With RPBE, we obtain for AlC₅Si₂Ta₃ (Cm) (remark: doubtful: the cell and its end members may not have kept one structure) a ΔH_mix relative to Ta₃Si₃C₅ (Cm) and Ta₃Al₃C₅ (Cm) of 66.58 meV per atom.